Computed values

rVV10 predicts that Ag2MoBr6 (space group R-3) (remark: without LO-TO splitting) has an ω_max(Γ) of 200 cm^-1.